DFT results

Task: estimate the LDA result for InGa2AlO6 (space group R-3, no. 148).
Answer: formation energy -2.4 eV/atom

Task: estimate the PBEsol result for InGa3PSb3 (space group P3m1, no. 156).
Answer: volume 28 Å³/atom

Q: What does r2SCAN+rVV10 give for Ti3S2Te4 (space group P3m1, no. 156) (at 6 GPa)?
A: The lowest optical phonon at the zone centre (negative if imaginary) is 35.40 cm⁻¹.

Q: What does LDA give for SrSiF6 (space group R-3, no. 148)?
A: The computed smallest direct gap is 6.814 eV.